Computed values

transition-state theory on r2SCAN+rVV10 gives the etch step (*O)Si(OH)3 + H2O(g) → *OH + Si(OH)4(g) (H2O breaking the last Si-O back bond, with a neighbouring group of the surface as the proton's relay; once the site has reacted with 1 H2O) on OH-terminated a-SiO2, 4.1 OH/nm² (four-coordinate silicon site, initial bond distances to oxygen 1.61, 1.62, 1.63 and 1.64 Å, 1.45 nm² cell) (remark: this method missed its lab check on barriers; a higher saddle may lie on the way; one patch of a glass that a learned potential made; one site of one small amorphous model; the products lie above the transition state; the surface is metastable, as it has a lower form) a log10 of the rate constant of crossing the barrier in s⁻¹ (from the adsorbed state, 25 °C) of -9.6, a log10 of the rate constant of crossing the barrier in s⁻¹ (from the adsorbed state, 250 °C) of -0.4 and a log10 of the rate constant of crossing the barrier in s⁻¹ (from the adsorbed state, 600 °C) of 4.4.